{"compound": "KBH4(100)", "space_group": "P4_2/nmc, no. 137", "system": "7.0-Å-thick slab", "method": "PBEsol+D3(BJ)", "E_vac − E_VBM [eV]": 6.23}